Simulation summary

At the DFT (r2SCAN) level, a neutral Mg vacancy in Ba3CaMg2 (P4/mmm) (24-atom cell, from the pure elements) shows a ΔE_f of 0.6 eV.
According to r2SCAN+D3(BJ)+SOC, a neutral native Te interstitial (Te_i) in Cd3Hg3S5Te (P3m1) (36-atom cell, from the pure elements) (remark: doubtful: it includes the strain energy of another functional's geometry) has a ΔE_f of 1.3 eV.
According to r2SCAN+rVV10, a neutral K vacancy in RbKMnF6 (F-43m) (36-atom cell, from the pure elements) has a ΔE_f of 7.3 eV.
According to optB88-vdW, neutral antisite Ti on the Ir sublattice (TiIr) in HfTiIr4Zn2 (P4/mmm) (32-atom cell, from the pure elements) (remark: doubtful: it includes the strain energy of another functional's geometry) has a ΔE_f of 1.6 eV.
According to DFT (LDA), a neutral O interstitial defect (O_i) in RbTl3I4 (Cmmm) (32-atom cell, from the pure elements) (remark: doubtful: it includes the strain energy of another functional's geometry) has a ΔE_f of 0.4 eV.
At the SevenNet-0 (machine-learned potential) level, a neutral Zr vacancy defect (VZr) (site 1 of 3) in Zr10Ga6C (P-31m) (34-atom cell, from the pure elements) shows a ΔE_f of 1.5 eV.
According to hybrid DFT (HSE06), neutral antisite Ba on the Sr sublattice (BaSr) in Ba2SrZn2Ga2 (R-3m) (28-atom cell, from the pure elements) (remark: doubtful: it includes the strain energy of another functional's geometry) has a ΔE_f of 0.2 eV.
At the DFT (PBEsol) level, a neutral S vacancy defect (VS) (site 6 of 8) in Mg2Cd5ZnS8 (Cm) (32-atom cell, from the pure elements) (remark: doubtful: it relaxed to a cell whose proportions differ from the given one's by over 8%) shows a ΔE_f of 3.1 eV.
At the BEEF-vdW level, a neutral P vacancy (site 4 of 4) in GaAl5P4As2 (P3m1) (36-atom cell, from the pure elements) (remark: doubtful: it includes the strain energy of another functional's geometry) shows a ΔE_f of 4.1 eV.
At the PET-OMat-S (machine-learned potential) level, neutral antisite P on the As sublattice (PAs) in Al6NP4As (Pm) (48-atom cell, from the pure elements) shows a ΔE_f of -0.5 eV.
According to optB88-vdW, a neutral Sc vacancy (next to 1 As and 5 S) in Sc4AsS3 (I4/mmm) (32-atom cell, from the pure elements) (remark: doubtful: it includes the strain energy of another functional's geometry) has a ΔE_f of 1.6 eV.
According to DFT (LDA), a neutral H interstitial in GeSi4C2 (Cm) (42-atom cell, from the pure elements) (remark: doubtful: it includes the strain energy of another functional's geometry) has a ΔE_f of 0.2 eV.